DFT results

| formula | symmetry | case | theory | remark | result |
|---|---|---|---|---|---|
| Hf₄Pd | I4/mmm | - | revTPSS | - | computed band gap 0.00 eV |
| Ga4PAs2Sb | I-4 | -1% uniaxial strain along [110] | DFT-HSE06 | without LO-TO splitting | highest zone-center phonon 345 cm-1 |